1. NaCe3GeS7 (space group P6_3): r2SCAN meta-GGA mean Bader charge (Na) 0.82 e, mean Bader charge (Ce) 1.92 e, mean Bader charge (Ge) 1.44 e, mean Bader charge (S) -1.15 e